Computed values

Formula, Space group, Case, Theory, 365 nm extinction ratio as a wire-grid polarizer [dB], TM transmittance of the wire-grid polarizer at 365 nm [%]
YZnSn, "P6₃/mmc, no. 194", "gap: HSE06, wavelength: 365, period: 100, width: 30, height: 150", "Meep, on PBEsol", 36.1, 65